{"formula": "monoclinic IO3PZn", "sg": "P21", "xc": "r²SCAN+rVV10", "volume [Å³/atom]": 20.1}
{"formula": "cubic Cs2F6GaNa", "sg": "Fm-3m", "xc": "r2SCAN", "volume [Å³/atom]": 16.3}